Computed values

crystal  space group  case  functional  remark  result
cubic BAs  F-43m, cubic  boron-site tungsten, 1E20 defects/cm3 of charge -1, W shifted off its lattice site (interstitial-like, adjacent vacancy), phonon scattering by carriers not included  r2SCAN + T-matrix and Boltzmann transport  this method missed its lab check on dopants that give free carriers; rough, as its electronic state depends on the k-points  mean phonon-defect scattering rate at 1.5 THz (mass perturbation only) 1.8 ns⁻¹; mean phonon-defect scattering rate at 2 THz (mass perturbation only) 9.3 ns⁻¹; mean phonon-defect scattering rate at 3 THz (mass perturbation only) 240 ns⁻¹; mean phonon-defect scattering rate at 4 THz (mass perturbation only) 93 ns⁻¹; mean phonon-defect scattering rate at 6 THz (mass perturbation only) 41 ns⁻¹; mean phonon-defect scattering rate at 8 THz (mass perturbation only) 65 ns⁻¹
alpha-Al2O3  R-3c, rhombohedral  oxygen-site arsenic, 1E20 defects/cm3 of charge +5, As shifted off its lattice site (interstitial-like, adjacent vacancy), phonon scattering by carriers not included  r2SCAN + T-matrix and Boltzmann transport  this method missed its lab check on dopants that give free carriers  mean phonon-defect scattering rate at 2 THz (mass perturbation only) 0.39 ns⁻¹; mean phonon-defect scattering rate at 3 THz (mass perturbation only) 2.7 ns⁻¹; mean phonon-defect scattering rate at 4 THz (mass perturbation only) 14 ns⁻¹; mean phonon-defect scattering rate at 6 THz (mass perturbation only) 130 ns⁻¹; mean phonon-defect scattering rate at 8 THz (mass perturbation only) 70 ns⁻¹; mean phonon-defect scattering rate at 12 THz (mass perturbation only) 30 ns⁻¹
4H-SiC  P6_3mc, hexagonal  carbon-site vanadium, polytype 4H, cubic-like (k) C position, uncharged, 3 unpaired e⁻, V displaced on relaxation to an interstitial-like position next to the vacated site, 1E20 defects/cm3  PBEsol (partly with r2SCAN force constants) + T-matrix and Boltzmann transport  the same calculation in r2SCAN missed its lab check; leaves out scattering by the defect's spin or reorientation; from a small supercell, whose images affect the defect strongly  mean phonon-defect scattering rate at 2 THz (mass perturbation only) 0.17 ns⁻¹; mean phonon-defect scattering rate at 3 THz (mass perturbation only) 1.0 ns⁻¹; mean phonon-defect scattering rate at 4 THz (mass perturbation only) 4.3 ns⁻¹; mean phonon-defect scattering rate at 6 THz (mass perturbation only) 55 ns⁻¹; mean phonon-defect scattering rate at 8 THz (mass perturbation only) 89 ns⁻¹; mean phonon-defect scattering rate at 12 THz (mass perturbation only) 42 ns⁻¹
alpha-Ga2O3  R-3c  Sb on Ga's site, charge +2, no free-carrier scattering, 1e20 defects/cm³  r2SCAN + T-matrix and Boltzmann transport  this method missed its lab check on dopants that give free carriers  mean phonon-defect scattering rate at 1.5 THz (mass perturbation only) 0.16 ns⁻¹; mean phonon-defect scattering rate at 2 THz (mass perturbation only) 0.65 ns⁻¹; mean phonon-defect scattering rate at 3 THz (mass perturbation only) 8.2 ns⁻¹; mean phonon-defect scattering rate at 4 THz (mass perturbation only) 35 ns⁻¹; mean phonon-defect scattering rate at 6 THz (mass perturbation only) 23 ns⁻¹; mean phonon-defect scattering rate at 8 THz (mass perturbation only) 24 ns⁻¹